Formula  System  Method  Remark  Result
SiN:H (Si-rich, amorphous, H content 13 at.%, model Si52N56H16)  reaction Si-N + H2O → Si-OH + H-N of one molecule with one Si-N bond, at one 1.75 Å bond picked as typical, with the attacked Si bonded to 1 H and 3 N, and the leaving N to 3 Si at angles of 108° and 125° to the bond  transition-state theory on r2SCAN+rVV10  not checked against measurements; the glass is a bond-switching model; other bonds change too; may be several orders of magnitude too high; the attacked bond doesn't fully break; no tunnelling or back reaction  log10 of the rate constant in s⁻¹ (once the molecule is beside the bond, 25 °C) -16.9; log10 of the rate per bond in s⁻¹ (in equilibrium with the gas at 1 bar, 25 °C) -17.0
TiN (B1) Σ3(441)/(225)[1-10] ATGB  -  r2SCAN  -  radius of the largest interstitial hole, to the nearest nucleus 2.01 Å
gas-phase dissociation Te(NMe2)(OH) → Te(OH) + NMe2  -  ωB97M-V//ωB97X-D3(BJ)  not checked against measurements  bond dissociation energy at 0 K 1.94 eV
0.50 ML O/Mo(110) in the (2×1) phase (3-fold hollow sites)  reaction aniline → C6H6N* + H* (by C-H scission, on the surface's metal atoms), 1.12 nm² cell, gas at 10 Pa  transition-state theory on optB88-vdW//r2SCAN+rVV10  r2SCAN+rVV10 missed its lab check on sticking probabilities; assumes that the H is carried off; with estimated vibrations  log10 of the net rate per site in s⁻¹, ignoring competing reactions (150 °C) -1.1; log10 of the net rate per site in s⁻¹, ignoring competing reactions (250 °C) -0.1; log10 of the net rate per site in s⁻¹, ignoring competing reactions (350 °C) -0.3; log10 of the net rate per site in s⁻¹, ignoring competing reactions (450 °C) -0.4
bare Si(001) slab with the (2×1) reconstruction  band of the As-H stretch of AsH2 bonded to Si (the higher in wavenumber of 2 such; one mode per cell) at the reacting site after the step AsH3(g) → AsH2* + H* (at neighbouring atoms of two dimers in one row (bare Si and bare Ge)), 2.4 nm² cell  rev-vdW-DF2  the product may have lower forms  harmonic wavenumber 2059 cm-1
tetragonal Hf0.75Zr0.25O2 in P42/nmc with non-compensating O vacancies at 6.25% of the O sites  stress-free, one quasi-random Hf24Zr8O60 cell  HSE06  not checked against measurements; the cell is held, and may deform if free  mean optical permittivity 5.35
Ta-substituted 2H-MoSe2 (P63/mmc, 12.5% of the Mo sublattice, 2.0×10²¹ dopants/cm³)  bulk layered crystal, periodic array of neutral dopants, at the undoped r2SCAN+rVV10 lattice, no spin-orbit coupling  HSE06 on r2SCAN+rVV10 geometries  not checked against measurements  band velocity relative to the undoped band's (corrected for the array's band folding, at the Fermi surface) 1.09; spectral weight kept by the unfolded band (at the Fermi surface) 87 %; share of the band on Ta (at the Fermi surface) 6.7 %; share of the band on the replaced atom before doping (at the Fermi surface) 9.2 %
α-cristobalite SiO2(101) with 4.9 single silanols per nm²  etch step (*O)3SiH + HCl(g) → (*O)2SiHCl + *OH (HCl breaking the Si-O back bond), 1.63 nm² cell  transition-state theory on HSE06-D3(BJ)//r2SCAN+rVV10  r2SCAN+rVV10 missed its lab check on barriers  log10 of the rate of crossing the barrier in s⁻¹ (from the gas at 1 Torr, per free site, 25 °C) -16.2; log10 of the rate of crossing the barrier in s⁻¹ (from the gas at 1 Torr, per free site, 250 °C) -8.3; log10 of the rate of crossing the barrier in s⁻¹ (from the gas at 1 Torr, per free site, 600 °C) -4.0; log10 of the rate constant of crossing the barrier in s⁻¹ (from the adsorbed state, 25 °C) -14.1; log10 of the rate constant of crossing the barrier in s⁻¹ (from the adsorbed state, 250 °C) -2.9; log10 of the rate constant of crossing the barrier in s⁻¹ (from the adsorbed state, 600 °C) 3.1